First-principles data

Q: What does hybrid DFT (HSE06) give for the beta-ReCl₄(010) surface (outermost layer Cl, subsurface Cl, from the bulk band edges)?
A: The E_vac − E_CBM is 4.94 eV.

Task: estimate the hybrid DFT (HSE06) result for the spinel Y₂MgSe₄(100) surface (outermost layer half a layer of Mg, subsurface Y₂Se₄, from the bulk band edges).
Answer: E_vac − E_CBM 3.75 eV

Q: What does hybrid DFT (HSE06) give for the orthorhombic AgInTeS(110) surface (space group I2₁2₁2₁) (outermost layer Te, subsurface AgIn, from the bulk band edges)?
A: The E_vac − E_CBM is 4.66 eV.

Q: What does DFT (r2SCAN) give for the monoclinic Zr(SeO₃)₂(001) surface (space group P2₁/c) (outermost layer Se (out of SeO), subsurface O, O (out of SeO), O, Zr, O, SeO, O, O, SeO and O, from the bulk band edges)?
A: The E_vac − E_CBM is 2.56 eV.

Q: What does hybrid DFT (HSE06) give for the (0001) surface of LaMnSbO6 (space group P312) (ending in half a plane of La over 3 O, from the bulk band edges)?
A: The E_vac − E_CBM is 1.27 eV.

Task: estimate the DFT (r2SCAN) result for the (100) surface of Mg3HgS4 (space group P-43m) (ending in Hg (out of MgHg) over 2 S, from the bulk band edges).
Answer: E_vac − E_CBM 4.13 eV

Q: What does hybrid DFT (HSE06) give for the monoclinic Ag₂InGaTe₂Se₂(201̄) surface (space group C2) (outermost layer AgGaSe₂, subsurface AgInTe₂, from the bulk band edges)?
A: The E_vac − E_CBM is 4.69 eV.

Task: estimate the r2SCAN+U result for the rhombohedral CoZrF₆(011̄2) surface (space group R3̄) (outermost layer half a layer of F, subsurface 2 F and CoZr, from the bulk band edges).
Answer: E_vac − E_CBM 4.09 eV

Q: What does hybrid DFT (HSE06) give for the (31-1) surface of Sr2Hf3O8 (space group C2/m) (ending in 2 O over Hf, from the bulk band edges)?
A: The E_vac − E_CBM is 1.35 eV.

Q: What does hybrid DFT (HSE06) give for the rhombohedral MgHgO₂(112̄0) surface (space group R3̄m) (outermost layer MgHgO₂, subsurface MgHgO₂, from the bulk band edges)?
A: The E_vac − E_CBM is 3.27 eV.

Q: What does hybrid DFT (HSE06) give for the skutterudite IrAs₃(310) surface (outermost layer As, subsurface 2 Ir, from the bulk band edges)?
A: The E_vac − E_CBM is 3.76 eV.

Q: What does hybrid DFT (HSE06) give for the (114) surface of PbZr3O8 (space group I-42m) (ending in O (out of 3 O) over O, half a plane of O and 2 Zr, from the bulk band edges)?
A: The E_vac − E_CBM is 4.92 eV.

Task: estimate the r2SCAN+rVV10 result for the monoclinic MgZn₂Te₃(010) surface (space group Cc) (outermost layer MgZnTe₂, subsurface ZnTe, from the bulk band edges).
Answer: E_vac − E_CBM 3.39 eV

Q: What does hybrid DFT (HSE06) give for the (10-12) surface of SrBiTaO6 (space group P-31c) (ending in 2 O over O, from the bulk band edges)?
A: The E_vac − E_CBM is 5.23 eV.

Q: What does DFT (r2SCAN) give for the cubic CaTiO₃(100) surface (outermost layer TiO₂, subsurface CaO, from the bulk band edges)?
A: The E_vac − E_CBM is 3.56 eV.

Task: estimate the DFT (r2SCAN) result for the (100) surface of AgGaO2 (space group Pna21) (ending in O over Ga, AgO and AgGaO, from the bulk band edges).
Answer: E_vac − E_CBM 5.57 eV

Q: What does hybrid DFT (HSE06) give for the (011) surface of MnNbF6 (space group P-1) (ending in half a plane of F over 2 F and MnNb, from the bulk band edges)?
A: The E_vac − E_CBM is 3.94 eV.

Task: estimate the hybrid DFT (HSE06) result for the triclinic BaBi₆O₄(PO₄)₄(001) surface (space group P1̄) (outermost layer Bi, subsurface O, from the bulk band edges).
Answer: E_vac − E_CBM 1.82 eV

Q: What does hybrid DFT (HSE06) give for the (100) surface of RbBaPS4 (space group Pnma) (ending in RbS2 over Ba, from the bulk band edges)?
A: The E_vac − E_CBM is 2.02 eV.

Q: What does hybrid DFT (HSE06) give for the orthorhombic NiTi₂O₅(110) surface (space group Cmcm) (outermost layer 2 O, subsurface O, from the bulk band edges)?
A: The E_vac − E_CBM is 3.77 eV.

Q: What does r2SCAN+U give for the rhombohedral Sr₃YFeO₆(101̄1) surface (space group R3̄c) (outermost layer half a layer of Fe, subsurface O, from the bulk band edges)?
A: The E_vac − E_CBM is 2.42 eV.

Task: estimate the r2SCAN+rVV10 result for the tetragonal AgAlTe₂(101) surface (space group I4̄2d) (outermost layer Ag, subsurface Te, from the bulk band edges).
Answer: E_vac − E_CBM 3.57 eV

Q: What does hybrid DFT (HSE06) give for the monoclinic Zn(N₃)₂(201̄) surface (space group C2) (outermost layer half a layer of N, subsurface N, from the bulk band edges)?
A: The E_vac − E_CBM is 2.46 eV.

Task: estimate the DFT (r2SCAN) result for the (10-10) surface of Y3CuGeS7 (space group P63) (ending in S over S and Y, from the bulk band edges).
Answer: E_vac − E_CBM 3.68 eV